When MoW₂Ta₂ (space group #166) is calculated with OFR2 (remark: doubtful: it includes the strain energy of another functional's geometry), the ΔH_f is -0.08 eV atom⁻¹.
We ran PBEsol on a neutral vacant Sn site (VSn) (next to 1 Ge and 3 Sn) in Sn₅SiGe₆ (space group #1) (24-atom cell) and found that its avg. 1NN radial relaxation around the defect (+ outward, − inward) is -0.407 angstrom and its greatest distance moved by any host atom is 0.707 angstrom.
When the Ni₂ZrSi₂(100) surface (space group #139) (5.6 Å film) is calculated with r2SCAN, the work function Φ is 4.57 eV.
When the (100) facet of BiBO₃ (bismuth orthoborate) (space group #14) (12.4 Å film) is calculated with HSE06, the average distance from each atom to its closest neighbor is 1.524 angstrom, the film thickness measured between the outermost atomic centers is 10.44 angstrom and the minimum interatomic distance is 1.357 angstrom.